Computed values

Zr/a-SiO2 interface
functional: r2SCAN with HSE06 band edges
remark: a learned potential made the glass; doubtful
hole barrier: 5.54 eV

I41/amd Mo2N(101) on P63/mmc CuAlO2(11-20)
functional: r2SCAN+rVV10
shortest distance across: 1.99 Å
interface dipole: -0.127 eV

ZrSi/a-ZrO2 interface
functional: r²SCAN
remark: a learned potential made the glass
work function of the parted electrode: 3.46 eV
unrelaxed work of separation: 2.58 J/m²

Th(100) deposited on SrO(100)
functional: r2SCAN+rVV10
remark: this method failed a lab check: work of separation
work of separation: 1.43 J/m²

TbAs(100) deposited on Nb2C(201)
functional: r2SCAN+rVV10
work of separation: 2.06 J/m²
shortest distance across: 2.17 Å

Mg3Lu4O9 (10-17) surface [#155]
functional: r²SCAN
ionization potential: 5.63 eV

InGa2N3 [Cmc21]
functional: HSE06 with spin-orbit coupling where it matters, over all directions
mean electron effective mass: 0.17 electron masses

CaTiO3(100) on top of Ca2Si(011)
functional: r2SCAN+rVV10 with HSE06 band edges
valence offset (film less substrate): -3.75 eV
conduction offset (film less substrate): -0.501 eV

Ag(111) deposited on InBi(001)
functional: r2SCAN+rVV10
work of separation: 0.941 J/m²
shortest distance across: 2.88 Å
contact potential: 0.0634 eV

Zr3GeO8(101) on top of ScAlN2(100) [wurtzite (11-20)], fit 2
functional: r2SCAN+rVV10 with HSE06 band edges
valence offset (film less substrate): -0.838 eV
conduction offset (film less substrate): 0.668 eV

ZrS2(0001) on top of SnO2(110), fit 2
functional: r2SCAN+rVV10 with HSE06 band edges
valence offset (film less substrate): 1.87 eV
conduction offset (film less substrate): 0.685 eV

V on ZnSe(110)
functional: r2SCAN with HSE06 band edges
remark: this method failed a lab check: a barrier's change between two contacts on one III–V crystal; this method failed a lab check: a barrier's change between two nitrides or other such compounds on Si or Ge
electron barrier: 0.496 eV
hole barrier: 1.79 eV